1. Mg$_{2}$ZnO$_{3}$ [Immm]: HSE06 computed smallest valence-to-conduction band gap at the same k-point 4.992 eV